| formula | system | functional | remark | result |
|---|---|---|---|---|
| aqueous Ge(SiH3)(OH)2-SiH3 + H2F3⁻ reaction (Ge–Si cleavage, SiGe cluster model) | direct mechanism with no adduct intermediate, 3 additional explicit waters, etchant concentration 1 mol/L | r²SCAN-D4/SMD//B3LYP-D4 | this method missed its lab check | Gibbs energy of the reactant complex relative to the separated reactants (25 °C) 7.6 kJ/mol; Gibbs energy of the first transition state relative to the separated reactants (Ge-F forms, Ge-Si breaks and H transfer, 25 °C) 126.6 kJ/mol; Gibbs energy of the intermediate relative to the separated reactants (with the bond broken and a new group on the center, 25 °C) 119.1 kJ/mol; Gibbs energy of the second transition state relative to the separated reactants (2 H transfers, 25 °C) 119.2 kJ/mol; Gibbs energy of the product complex relative to the separated reactants (25 °C) -24.2 kJ/mol |
| cleavage of the Si–O bond of the borosilicate glass model cluster Si(OH)3-OB(OH)3⁻ by aqueous H3PO4 | plus 3 explicit H2O, etchant conc. 1 M, proceeding associatively | ωB97M-V/C-PCM//B3LYP-D4 | this method missed its lab check | Gibbs energy of the reactant complex relative to the separated reactants (25 °C) -21.3 kJ/mol; Gibbs energy of the first transition state relative to the separated reactants (Si-O forms, 25 °C) 21.8 kJ/mol; Gibbs energy of the first intermediate relative to the separated reactants (adduct, 25 °C) 20.4 kJ/mol; Gibbs energy of the second transition state relative to the separated reactants (H transfer, 25 °C) 43.1 kJ/mol; Gibbs energy of the second intermediate relative to the separated reactants (adduct, 25 °C) -5.5 kJ/mol; Gibbs energy of the third transition state relative to the separated reactants (Si-O breaks and H transfer, 25 °C) 12.3 kJ/mol |
| aqueous cleavage of the Si-O bond of Si(C2H5)(OH)2-OSiH3 (a cluster model of a low-k film or a silane's monolayer) by OH⁻ | plus 3 explicit H2O, etchant conc. 1 M, proceeding associatively | ωB97M-V/SMD//B3LYP-D4 | this method missed its lab check | Gibbs energy of the reactant complex relative to the separated reactants (25 °C) -14.8 kJ/mol; Gibbs energy of the first transition state relative to the separated reactants (Si-O forms, 25 °C) 51.6 kJ/mol; Gibbs energy of the intermediate relative to the separated reactants (adduct, 25 °C) 33.1 kJ/mol; Gibbs energy of the second transition state relative to the separated reactants (Si-O breaks, 25 °C) 38.8 kJ/mol; Gibbs energy of the product complex relative to the separated reactants (25 °C) -8.0 kJ/mol |
| cleavage of the Si-N bond in Si(NHSiH3)2F-NHSiH3 (a Si3N4 model cluster) by aqueous F⁻ | plus 3 explicit H2O, etchant conc. 1 M, proceeding associatively | ωB97M-V/C-PCM//B3LYP-D4 | this method missed its lab check | Gibbs energy of the reactant complex relative to the separated reactants (25 °C) 26.3 kJ/mol; Gibbs energy of the first transition state relative to the separated reactants (Si-O forms and H transfer, 25 °C) 65.0 kJ/mol; Gibbs energy of the first intermediate relative to the separated reactants (adduct, 25 °C) 37.6 kJ/mol; Gibbs energy of the second transition state relative to the separated reactants (2 H transfers, 25 °C) 72.5 kJ/mol; Gibbs energy of the second intermediate relative to the separated reactants (adduct, 25 °C) 36.5 kJ/mol; Gibbs energy of the third transition state relative to the separated reactants (Si-F forms, 25 °C) 77.1 kJ/mol |
| wet-chemical oxidation of SiGe by aqueous peracetic acid as modeled at the Si-H bond of the Si(GeH3)2(SiH3)-H cluster | concerted oxidation with 3 additional explicit waters, etchant concentration 1 mol L⁻¹ | PBE0-D3(BJ)/SMD//B3LYP-D4 | this method missed its lab check | Gibbs energy of the reactant complex relative to the separated reactants (25 °C) 20.0 kJ/mol; Gibbs energy of the transition state relative to the separated reactants (Si-O forms, H-O forms, Si-H breaks, O-O breaks and H transfer, 25 °C) 108.3 kJ/mol; Gibbs energy of the product complex relative to the separated reactants (25 °C) -378.4 kJ/mol |
| aqueous cleavage of the Si-Si bond of SiH3-SiH3 (a cluster model of silicon) by HF2⁻ with NH4⁺ | explicit solvation by 3 extra waters, 1 molar etchant in preassociated form, associative channel | ωB97M-V/SMD//B3LYP-D4 | this method missed its lab check | Gibbs energy of the reactant complex relative to the separated reactants (25 °C) 26.5 kJ/mol; Gibbs energy of the first transition state relative to the separated reactants (Si-F forms, 25 °C) 82.6 kJ/mol; Gibbs energy of the intermediate relative to the separated reactants (adduct, 25 °C) 67.1 kJ/mol; Gibbs energy of the second transition state relative to the separated reactants (Si-Si breaks and H transfer, 25 °C) 103.0 kJ/mol; Gibbs energy of the product complex relative to the separated reactants (25 °C) -80.2 kJ/mol |
| wet-chemical oxidation of the Ge-H bond in GeH(GeH3)2-H (cluster model for Ge) with an aqueous H2O2 solution | no further explicit waters, etchant at 1 mol/L, one-step oxidation | r²SCAN-D4/SMD//B3LYP-D4 | this method missed its lab check | Gibbs energy of the reactant complex relative to the separated reactants (25 °C) 23.4 kJ/mol; Gibbs energy of the product complex relative to the separated reactants (25 °C) -338.8 kJ/mol |
| the aqueous cleavage of the Si-C bond of Si(OSiH3)(OH)2-CH3 (a cluster model of a low-k organosilicate) by HF | 3 further explicit waters, etchant at 1 mol/L, associative path | ωB97M-V/C-PCM//B3LYP-D4 | this method missed its lab check | Gibbs energy of the reactant complex relative to the separated reactants (25 °C) 21.4 kJ/mol; Gibbs energy of the first transition state relative to the separated reactants (Si-F forms and 4 H transfers, 25 °C) 129.2 kJ/mol; Gibbs energy of the intermediate relative to the separated reactants (adduct, 25 °C) 41.8 kJ/mol; Gibbs energy of the second transition state relative to the separated reactants (Si-C breaks and 3 H transfers, 25 °C) 170.2 kJ/mol; Gibbs energy of the product complex relative to the separated reactants (25 °C) -92.7 kJ/mol |